Computed values

DFT (r2SCAN) predicts that Ni2AuIn in P4/mmm has a formation energy of -0.09 eV per atom.
Stillinger-Weber (force field) gives Cd4Zn3S5Te2 in R3m (at 3 GPa) a mean atomic volume of 23.9 Å³ per atom.
PET-OMat-S (machine-learned potential) predicts that SrCdZn2Si2 in P-3m1 has a bulk elastic modulus of 54 GPa.
DFT-PBEsol predicts that cesium tetrachloropalladate(II) in P4/mmm (remark: doubtful) has an electron effective mass of 1.40 m0.
TASK predicts that Mo in Im-3m (+1.6% biaxial strain in the (110) plane) has a density of states N(E) averaged over approximately E_F ± 0.2 eV of 0.557 states/eV per atom and a mean carrier speed at the Fermi energy of 8.554 10⁵ m/s.
DFT-PBEsol gives MgRh6Si4 in P-6m2 a stiffness matrix element C33 of 278.3 GPa, a stiffness matrix element C44 of 107.8 GPa, a Hill-averaged Poisson ratio of 0.328, a longitudinal acoustic velocity (polycrystalline average) of 6.331 km s⁻¹, a polycrystalline transverse sound velocity of 3.201 km s⁻¹ and a θ_D from elastic constants of 444.3 K.
AM05 predicts that Mn3PtN antiperovskite (remark: not the ground state) has a density of states N(E) averaged over approximately E_F ± 0.2 eV of 0.852 states/eV per atom, a spin polarization near the Fermi level of 32.14 % and a largest single-site spin moment (m_max) of 3.087 μ_B.
LDA (VWN) predicts that Mo2IrRh in Cmmm has a computed E_gap of 0.00 eV.
DFT-PBEsol gives RbPN2 in Fd-3m (remark: without LO-TO splitting) a highest-frequency Γ mode without LO–TO splitting of 1272 1/cm.
optB88-vdW gives MoRu in P-6m2 (remark: without LO-TO splitting) a highest-frequency Γ mode without LO–TO splitting of 150 1/cm.
HISS predicts that CaCoOS in Cmc21 has a net magnetization of 0.00 μ_B/atom.
mBJ gives SrCdWMoO8 in I-4 a computed E_gap of 4.13 eV.
rev-vdW-DF2 predicts that Nb4C3N in Fmm2 (remark: doubtful: it includes the strain energy of another functional's geometry) has a ΔH_mix relative to NbN (P-6m2) and NbC (P-6m2) of -19.98 meV atom⁻¹.
r2SCAN+SOC gives AuAg4In in P3m1 (remark: doubtful) a density of states N(E) averaged over approximately E_F ± 0.2 eV of 0.256 states/eV per atom.
optPBE-vdW gives Rb5HBr3F in Cm an electron effective mass of 0.76 m0.
SOGGA predicts that Ca2HgP2 in I4/mmm has a mean atomic volume of 26.0 Å³ per atom.
WC predicts that VRuPtAu in Pmmm (remark: doubtful) has a computed E_gap of 0.00 eV.
SOGGA11 predicts that MgBeSn2As4 in I-4 has a mean atomic volume of 24.7 Å³ per atom.
r2SCAN+D4 gives ordered In0.2Ga0.8P0.2As0.8 in R3m (biaxially strained by +1.5% in the (0001) plane, cell otherwise fixed) an E_strained − E_unstrained of 5.613 meV atom⁻¹ and an average of the two in-plane principal stresses (tension taken as positive) of 2.506 GPa.
hybrid DFT (HSE06) gives CN in Pnnm (uniaxial strain ε = +1% along [010]) a longest C bond length in the first coordination shell of 1.594 Å and a mean transverse normal strain of -0.168 %.
DFT (r2SCAN) gives CaYPt2 in P4/mmm a mean atomic volume of 21.1 Å³ per atom.
MACE-MPA-0 (machine-learned potential) predicts that MgGeZn2S2O2 in Pmm2 has an ω_max(Γ) of the simulation cell of 502.8 1/cm.
DFT-PBEsol gives La2PtGe3 in Imm2 a bulk elastic modulus of 91 GPa.
DFT (r2SCAN) predicts that Ga4Al2AsSb5 in P3m1 has a mean atomic volume of 28.1 Å³ per atom.